Simulation summary

compound	space group	case	functional	remark	base-10 logarithm of the solid solubility of nitrogen at 100 °C in atoms per matrix atom	base-10 logarithm of the solid solubility of nitrogen at 400 °C in atoms per matrix atom	base-10 logarithm of the solid solubility of nitrogen at 800 °C in atoms per matrix atom
Zr	P6_3/mmc, No. 194	N–vacancy complex, exposed to N2 gas at 1 bar, equilibrium vacancy population, compound formation suppressed	PBEsol on rescaled r2SCAN geometries	not checked against measurements; a site further from the vacancy may bind it more; beyond the dilute limit, so only a formal value	14.3	6.4	2.8
Ti	P6_3/mmc, No. 194	N–vacancy complex, vacancies in thermal equilibrium, NH3 and H2 partial pressures of 1 bar each, neglecting compound formation	r2SCAN	not checked against measurements; a site further from the vacancy may bind it more; beyond the dilute limit, so only a formal value	16.9	10.3	7.4
Mo	Im-3m, No. 229	N–vacancy complex, vacancies in thermal equilibrium, NH3 and H2 partial pressures of 1 bar each, neglecting compound formation	r2SCAN	not checked against measurements	-29.7	-15.5	-8.8
NiSi	Pnma	interstitial N, under 1 bar of N2, if no compound forms	r2SCAN	not checked against measurements	-30.1	-18.9	-13.6
intermetallic NiAl	Pm-3m, No. 221	N interstitial defect, p(N2) = 1 bar, compound formation neglected	PBEsol on rescaled r2SCAN geometries	not checked against measurements	-21.7	-13.9	-10.2
Ir	Fm-3m, No. 225	N–vacancy complex, vacancies in thermal equilibrium, NH3 and H2 partial pressures of 1 bar each, neglecting compound formation	r2SCAN+rVV10 on rescaled r2SCAN geometries	not checked against measurements	-57.9	-31.1	-18.5
Fe	Im-3m, No. 229	N interstitial defect, FM, p_NH3 = p_H2 = 1 bar, compound phases excluded	PBEsol on rescaled RPBE geometries	the same calculation in RPBE missed its lab check on heats of solution	-10.2	-4.8	-2.1
Cu	Fm-3m	interstitial N, under 1 bar each of NH3 and H2, if no compound forms	r2SCAN+rVV10 on rescaled r2SCAN geometries	the same calculation in r2SCAN missed its lab check on heats of solution	-33.5	-18.0	-10.6